Simulation summary

| compound | symmetry | case | observed | functional | remark | result |
|---|---|---|---|---|---|---|
| Hg₂MgO₆Zn₃ | Pm | - | - | DFT-PBEsol | doubtful | εs 18 |
| HNaTeZn | R3̄m | - | - | TASK | - | electron band mass 0.34 m_e |
| BiCd₂O₆Y | R3 | - | - | DFT-r2SCAN | - | lowest q = 0 optical phonon frequency ν_opt (minus sign if imaginary) 92.84 cm^-1; orientationally averaged electronic relative permittivity εr,∞ 4.766; static refractive index n(0) averaged over directions 2.183 |
| Pb₅SnTe₆ | C2/m | +0.75% biaxial strain in the (100) plane | - | GFN1-xTB (tight binding) | without LO-TO splitting | top zone-centre optical mode 170 cm^-1 |
| CsRbK2CdAs2 | R3m | - | - | SCAN+rVV10 | - | orientationally averaged effective hole mass (harmonic average) 1.505 m_e |
| SSc₂ | P3̄m1 | +2.4% uniaxial strain along [1-100] | - | DFT-PBEsol | - | mean atomic volume 20 Å^3/atom |
| CoInMoRh₅ | Pmmm | - | - | DFT-PBEsol | without LO-TO splitting | top zone-centre optical mode 254 cm^-1 |
| IrLu | P6₃/mmc | - | - | PBEsol+U | - | DOS within ~0.2 eV of EF 0.958 states/eV per atom; mean carrier speed at the Fermi energy 3.720 10⁵ m/s |
| Cd₂MgTe₄Zn | Amm2 | - | - | DFT-PBEsol | - | vL (polycrystal) 3.409 km s⁻¹; transverse wave speed cT in a polycrystalline solid 1.686 km s⁻¹; Debye temperature ΘD from the average sound velocity 176.9 K |
| InMg₂Rh₄Ti | P4/mmm | - | - | rVV10 | doubtful: the average over energy may be far from the value at the Fermi level itself, and can even change the other way | DOS within ~0.2 eV of EF 0.256 states/eV per atom |
| Mg₂STe | R3̄m | - | - | DFT-r2SCAN | - | calculated lowest direct bandgap 1.824 eV |
| zincblende beryllium monoxide | - | +3% biaxial strain in the (001) plane | unstrained BeO (P63mc): band gap = 10.6 eV | DD-r²SCANH | - | calculated bandgap 10.1 eV |